Within rev-vdW-DF2, CHCC surface species on a NiAl(100) slab with aluminum termination (remark: this method missed its lab check) is found to have a formation energy (against CH4(g) and H2(g)) of 3.58 eV.

Within PBEsol ΔSCF on HSE06 geometries, an O atom (bonded to 2 Si at 1.64 to 1.65 Å with an angle of 153°; 3.9 Å from the defect's centre; 0.3 Å into the Si from the interface) at a Si dangling bond (backed by three Si, a model of the Pb1 centre) with added S (charge 0; spin moment 1 μB; 0.3 Å into the Si from the interface) in a stack of SiO2 film on the Si(001) substrate (remark: atoms' shifts narrowly missed their lab check; one small model of the interface; the mean of any spin-split line) is found to have a core-level O 1s binding-energy shift (relative to the same atom without the defect) of -0.07 eV.